compound, system, method, remark, harmonic vibrational frequency [1/cm]
α-cristobalite SiO2(101) with 4.9 single silanols per nm², "band of the rock of CH3 bonded to C (mixed with the Hf-O stretch of O bonded to C and Hf; the 3rd highest in wavenumber of 3 such; one mode per cell) at the reacting site after the step O-HfCl3* + iPrOH → O-HfCl2(OiPr)* + HCl (earlier: HfCl4 binds at O-H and loses Cl as HCl), 1.6 nm² cell", DFT (PBEsol), such values missed their lab check in r2SCAN+rVV10; another conformer than in r2SCAN+rVV10; the product may have lower forms, 550